DFT results

DFT-r2SCAN predicts that AgCuZnSnTe₄ (I4̄) has a volume of 30.4 Å³/atom.
DFT-r2SCAN gives Fe₅GaAl₂ (I4/mmm) a formation energy of -0.11 eV/atom.
Meep, on r²SCAN gives Hf₃Sn (I4/mmm) a wire-grid extinction ratio at 365 nm of 29.0 dB and a wire-grid transmittance at 365 nm of 66 %.
G₀W₀@r²SCAN (with r²SCAN's spin-orbit coupling added) predicts that Sr₄PtO₆ (R3̄c) has a theoretical least direct gap by G0W0 with spin-orbit coupling of 4.41 eV and a theoretical excess of the least direct gap over the band gap by G0W0 with spin-orbit coupling of 0.00 eV.